Calculated properties

[hybrid DFT (HSE06)] Ba₈Ti₃Nb₄O₂₄ in P3m1, #156: calculated least direct gap = 3.56 eV